When [Au(C₅H₇O₂)(H₂O)] dissolved in water (linear, singlet, ligand bound by 1 C; ligand, in any protonation state: acetylacetonate) is calculated with ωB97M-V/SMD//B3LYP-D4 with no outer waters, the Au–ligand Wiberg bond order (C donor) is 0.52 and the WBI(Au–OH₂) is 0.22.